DFT results

Within PBE, Co2PdNi4 (space group R-3m) (+2.4% biaxial strain in the (0001) plane, other dimensions held) is found to have a net moment of 0.9 μB/atom. Mn2NiGaN (space group P4/mmm) was studied in vdW-DF-cx, where its net moment equals 0.6 μB/atom. B2 CoAl (space group Pm-3m) (on the lattice of CoFe) was studied in PBEsol, where its net moment equals 0.0 μB/atom. AlMoCoTi (space group F-43m) (on the lattice of TiWMoAl) was studied in PBE, where its net moment equals 0.8 μB/atom. NbCoCu (space group Imma) (-2.4% uniaxial strain along [001]) was studied in PBEsol (remark: doubtful), where its net moment equals 0.1 μB/atom. Within PBE, CaMnSe3 (space group I4/m) (-0.75% biaxial strain in the (110) plane) (remark: not the ground state; doubtful: the cell's symmetry or starting geometry may have kept it from a lower structure) is found to have a net moment of 0.0 μB/atom. VTi2HfS8 (space group P2) was studied in AM05, where its net moment equals 0.1 μB/atom. ReMoSe3Te (space group P3m1) was studied in rev-vdW-DF2, where its net moment equals 0.0 μB/atom. L12 Fe3Pt was studied in PBE, where its net moment equals 2.1 μB/atom. Experimentally, Fe3Pt (Pm-3m) has a saturation moment per atom of 2.24 μB (Cu3Au type, 0 K, ordered state). Within LDA, Co3Pd3FeMn (space group P2/m) is found to have a net moment of 1.5 μB/atom. Within PBE+U, AgCo2BiO4 (space group P4/nmm) is found to have a net moment of 0.0 μB/atom. Within LDA, Pt2Co3Mn3 (space group P4mm) (+2% biaxial strain in the (001) plane) (remark: not the ground state) is found to have a net moment of 2.0 μB/atom. V2TiTaO8 (space group Cm) (-2% biaxial strain in the (001) plane) was studied in r2SCAN+D3(BJ), where its net moment equals 0.2 μB/atom. Cu2SeSO8 (space group Amm2) (-3% biaxial strain in the (001) plane, other dimensions held) was studied in PBEsol, where its net moment equals 0.2 μB/atom. Al2CoTi (space group Fm-3m) (on the lattice of FeCoAl2) was studied in PBEsol, where its net moment equals 0.3 μB/atom. Within PBE, GaAlMn6C2 (space group Fm-3m) (+0.8% uniaxial strain along [111]) is found to have a net moment of 0.8 μB/atom. Within PBEsol, CrMnBa2O6 (space group P4/mmm) (remark: not the ground state) is found to have a net moment of 0.5 μB/atom. perovskite CrYO3 was studied in HSE06 (remark: not the ground state), where its net moment equals 0.6 μB/atom. antifluorite OsK2Br6 (+2% uniaxial strain along [001], other dimensions held) was studied in RPBE, where its net moment equals 0.2 μB/atom. Within PBE, Ba2Mn2Sb3Bi (space group Immm) (-1.5% biaxial strain in the (001) plane) is found to have a net moment of 0.0 μB/atom. Ni2Co3Fe5 (space group P4/mmm) was studied in LDA, where its net moment equals 2.0 μB/atom. Within WC, FeBiO3 (space group R3c) (-0.5% biaxial strain in the (0001) plane) (remark: not the ground state) is found to have a net moment of 0.6 μB/atom. As measured, FeBiO3 (perovskite) has a saturation moment per atom of 0.01 μB (in a saturating field, 5 K, weak ferromagnetism of canted antiferromagnet, epitaxial film, SQUID magnetometry). Pd3Ni5 (space group Pm) (-1.2% biaxial strain in the (001) plane) was studied in AM05, where its net moment equals 0.5 μB/atom. Within PBE, FeSb2 (space group I4/mcm) (+1% uniaxial strain along [001]) is found to have a net moment of 0.0 μB/atom.